Calculated properties

- SrCuAgSi2 [No. 119]: DFT (r2SCAN) formation energy -0.31 eV per atom
- PdSe2Br [P2/m]: DFT (r2SCAN) formation energy -0.33 eV per atom
- Cs6AuH5 [No. 12]: r2SCAN+rVV10 formation energy -0.27 eV per atom
- MgMnV(PO4)2F2 [No. 1]: r2SCAN+U formation energy -2.69 eV per atom